uncovered (0001) face of cobalt, surface Co atom (bonded to 9 Co, and to Cl and Hf of the adsorbate; 0.1 Å above the adsorbate-free surface's top heavy atom) beside the adsorbed product of the step HfCl4 → HfCl3* + Cl*, surface coverage 1.19 nm⁻²
functional: RPBE ΔSCF on r2SCAN+rVV10 geometries
remark: its lab check passed, but had no case like this; its calibration, in a metal, may not carry over; the product may have lower forms; about the mean of a spin-split line
cobalt 2p3/2 electron binding energy below the Fermi level after calibration against a single experimental peak: 778.12 eV

bare CoSi2(111), ending in a Si-Co-Si trilayer, surface Co atom (bonded to 7 Si, and to S of the adsorbate; 0.5 Å below the adsorbate-free surface's top heavy atom) beside intact adsorbed thiophene, coverage 0.91 per nm²
functional: PBEsol ΔSCF on r2SCAN+rVV10 geometries
remark: its lab check passed, but had no case like this; its calibration, in a metal, may not carry over
cobalt 2p3/2 electron binding energy below the Fermi level after calibration against a single experimental peak: 778.54 eV